Task: estimate the TM result for InAl2BAs4 (P3m1).
Answer: average volume per atom 21.6 Å³ per atom

Task: estimate the AFQMC result for SrO$_{2}$ (#63).
Answer: cohesive energy 4.432 eV/atom